At the PET-OMat-S (machine-learned potential) level, tetragonal Nb3Pd2 in I4/mmm (biaxial ε∥ = -3%, (001) plane) (remark: without LO-TO splitting) shows a maximum zone-center phonon frequency (no LO-TO splitting) of 220 cm-1.

According to PBEsol, hexagonal NbCuB in P-62m has a ΔEf of -0.28 eV/atom.